Calculated properties

ordered Ta<sub>0.5</sub>Nb<sub>0.5</sub>Zn [P4mm] by optB88-vdW => atomic volume 16.9 Å³ per atom
Pd<sub>5</sub>Te<sub>2</sub> [C2/m] by DFT (r2SCAN) => atomic volume 17.5 Å³ per atom
ordered Zr<sub>0.5</sub>Ti<sub>0.5</sub>Se<sub>2</sub> [P2/m], sodium substitutional on titanium, dopant: Na, 12.5% by r2SCAN+rVV10 => average DOS within approximately ±0.4 eV of the Fermi level 0.261 states/eV per atom
ordered Ga<sub>0.25</sub>Al<sub>0.75</sub>P<sub>0.5</sub>Sb<sub>0.5</sub> [Cm], tin substitutional on antimony (site 2 of 2), 1 of 12 replaced by PET-MAD-S 1.6 (machine-learned potential) => ΔE<sub>sub</sub> 1.27 eV
La<sub>2</sub>NiRh<sub>3</sub> [R-3m], gold substitutional on rhodium, 1 of 12 replaced by optB88-vdW (remark: doubtful: it includes the strain energy of another functional's geometry) => ΔE<sub>sub</sub> 0.14 eV
Mg2NbRh4In [P4/mmm] by WC => average DOS within approximately ±0.4 eV of the Fermi level 0.355 states/eV per atom
ordered Ge<sub>0.6</sub>Si<sub>0.4</sub> [Imm2], tin substitutional on silicon (site 2 of 4), 1 of 20 replaced by PBE0-1/3 => calculated width of the largest electronic gap close to E<sub>F</sub> 1.891 eV, calculated E<sub>gap</sub> (HOMO-LUMO) 1.891 eV; vs measured: Ge0.6Si0.4 (alloy, amorphous): optical gap = 1.53 eV (film, hydrogenated (about 10 at.% H), E04 gap (absorption 10^4 cm-1), photothermal deflection spectroscopy)
H<sub>6</sub>RuSr<sub>2</sub> [Fm-3m], (110) facet, 10.6 Å thick by DFT (r2SCAN) => γ<sub>surf</sub> 0.79 J m-2
Co<sub>2</sub>O<sub>7</sub>P<sub>2</sub> [C2/m], bismuth substitutional on cobalt, 1 of 6 replaced by DFT (r2SCAN) => total spin moment per cell 14 Bohr magnetons, largest local magnetic moment (spin contribution) 2.554 Bohr magnetons
HfMgZn [P4/nmm], (100) facet, 6.4 Å thick by optB88-vdW (remark: doubtful: it includes the strain energy of another functional's geometry) => γ<sub>surf</sub> 1.41 J m-2
Pd3Au3Ag [P63/m], neutral Au-on-Pd antisite, 28-atom cell, from the pure elements by DFT (r2SCAN) => formation enthalpy -0.09 eV
Co<sub>4</sub>MoTi<sub>5</sub> [P4/mmm], zirconium substitutional on titanium (site 2 of 3), 1 of 20 replaced by hybrid DFT (HSE06) => average DOS within approximately ±0.4 eV of the Fermi level 0.673 states/eV per atom
InSr<sub>4</sub>Zn [P4/mmm], (110) facet, 5.6 Å thick by hybrid DFT (HSE06) => workfunction 2.62 eV
La2Y2SnGeO [No. 63] by DFT (r2SCAN) => mean Ge–neighbor distance (9 nearest neighbors) 3.259 Å
AgAl<sub>3</sub>Co<sub>2</sub> [P4/mmm], neutral missing aluminum atom (8-fold site), pure-element reservoirs, 24-atom supercell by DFT (LDA) (remark: doubtful: it includes the strain energy of another functional's geometry) => formation enthalpy 3.48 eV
MgCdTe2 [C2/m], (010) surface, 10.5 Å film by BLYP (remark: doubtful: it includes the strain energy of another functional's geometry) => γ<sub>surf</sub> 0.19 J m-2
In3Al4P2As5 [P1], Se substituting for P (site 2 of 2), 1 in 4 by hybrid DFT (HSE06) => calculated width of the largest electronic gap close to E<sub>F</sub> 1.706 eV, calculated E<sub>gap</sub> (HOMO-LUMO) 0.000 eV
Ni2AuAgSn4 [C2/m], (010) surface, 4.1 Å film by DFT (LDA) (remark: doubtful: it includes the strain energy of another functional's geometry) => γ<sub>surf</sub> 1.17 J m-2
Y4Ir4Ga [C2/m], neutral Ga-on-Ir antisite (10-fold site), 27-atom cell, from the pure elements by DFT (r2SCAN) => formation enthalpy 0.81 eV
Nb8Mn [I4/mmm], (100) surface, 14.5 Å film by DFT (PBEsol) => γ<sub>surf</sub> 2.59 J m-2
Cr2GaC [R-3m], neutral Ga vacancy, 28-atom cell by DFT (PBEsol) => average displacement of first-nearest-neighbor atoms away from the defect site -0.017 Å, largest host-atom relaxation distance 0.066 Å
Co2PtNi [P4/mmm], neutral Pt vacancy, 32-atom cell, from the pure elements by DFT (r2SCAN) => formation enthalpy 2.62 eV
AuNi<sub>4</sub>Zr [F-43m] by DFT (r2SCAN) => heat of formation -0.44 eV per atom
Bi<sub>8</sub>Pd<sub>3</sub>Pt [R-3], silver substitutional on bismuth (next to 1 Bi and 3 Pd), 1 of 16 replaced by DFT (PBEsol) => ΔE<sub>sub</sub> 1.13 eV